Simulation summary

Ag₃AlGa₂S₆ (silver aluminum gallium sulfide) (P31m, trigonal) by r2SCAN meta-GGA => electron effective mass 0.37 m_0
Cs2Li2SeTe (P4mm) by r2SCAN meta-GGA (remark: doubtful) => electron effective mass 0.63 m_0
As₂SSe₂ (C2/m, monoclinic) by r2SCAN+D3(BJ) => electron effective mass 0.17 m_0
NaTlSe₂ (sodium thallium selenide) (R3̄m, rhombohedral) by revTPSS (remark: doubtful: the gap is so narrow that the bands may be inverted) => electron effective mass 0.31 m_0
RbCsNa2SeS (Imm2) by r2SCAN meta-GGA => electron effective mass 0.28 m_0
CaPdO3 (R-3) by r2SCAN meta-GGA (remark: doubtful) => electron effective mass 4.79 m_0
Rb₂NaAlH₆ (rubidium sodium aluminum hydride) (Fm3̄m, cubic) by PBEsol+D3(BJ) => electron effective mass 0.38 m_0
MgPbHg2S4 (Cm) by HSE06 hybrid DFT => electron effective mass 0.20 m_0
MgIn₂Se₂S₂ (P1, triclinic) by HLE17 => electron effective mass 0.31 m_0
BeMn₃Se₄ (beryllium manganese selenide) (Cm, monoclinic) by DFT (PBEsol) => electron effective mass 2.12 m_0
ZrSi4C5 (P3m1) by HSE06 hybrid DFT => electron effective mass 0.73 m_0
AlB4N5 (I-4m2) by TM => electron effective mass 0.50 m_0
Co₄Sb₄TeSe₃ (R3, rhombohedral) by vdW-DF => electron effective mass 2.20 m_0
B₂NP (P4̄m2, tetragonal) by mBEEF => electron effective mass 0.32 m_0
Rb₂PtF₄Cl₂ (I4/mmm, tetragonal) by DFT (PBEsol) => electron effective mass 0.82 m_0
Mg₃CdZn₂Se₆ (magnesium cadmium zinc selenide) (P3m1, trigonal) by WC => electron effective mass 0.13 m_0
TiSiC₂ (P6₃mc, hexagonal) by TASK => electron effective mass 0.41 m_0
CsRbMg₂Bi₂ intermetallic (P4mm, tetragonal) by HSE06 hybrid DFT => electron effective mass 0.10 m_0
Rb₂NaInCl₄ (rubidium sodium indium chloride) (P2/m, monoclinic) by vdW-DF2 => electron effective mass 0.71 m_0
Al₂Ga₂GeSb₂Te (C2, monoclinic) by r2SCAN+D3(BJ) => electron effective mass 0.17 m_0
Rb4GaI5 (I4) by DFT (PBEsol) => electron effective mass 0.61 m_0
Na₃H₂F (P3̄m1, trigonal) by PBEsol+D3(BJ) => electron effective mass 0.51 m_0
Cs₂Li₂SnO₄ (cesium lithium tin oxide) (C2/m, monoclinic) by DFT (PBEsol) => electron effective mass 0.42 m_0
Mg2CdZnS4 (Amm2) by r2SCAN+rVV10 => electron effective mass 0.23 m_0
half-Heusler NbIrGe (F-43m) by TASK => electron effective mass 0.25 m_0
Na₂Al₂SeS₃ (P1, triclinic) by DFT (PBEsol) => electron effective mass 0.25 m_0
MgHg₂ZnS₄ (magnesium mercury zinc sulfide) (P3m1, trigonal) by DFT (PBEsol) => electron effective mass 0.08 m_0
CsRbCa₂Bi₂ intermetallic (P4mm, tetragonal) by DFT-LDA => electron effective mass 0.15 m_0
Mg₂SrWO₆ (magnesium strontium tungsten oxide) (C2/m, monoclinic) by TASK => electron effective mass 1.26 m_0
ZrSn2S3Se3 (P3m1) by r2SCAN+D3(BJ)-ATM => electron effective mass 0.54 m_0
CsRbAg₂BrCl₃ (Cm, monoclinic) by DFT (PBEsol) => electron effective mass 0.37 m_0
CsTlY₂Se₄ (cesium thallium yttrium selenide) (P6̄m2, hexagonal) by HSE06 hybrid DFT => electron effective mass 0.65 m_0